Simulation summary

Q: What does HSEsol give for cubic ordered Ba0.5Sr0.5Hf0.5Ti0.5O3 (space group F-43m, No. 216)?
A: The calculated electronic band gap is 4.0 eV.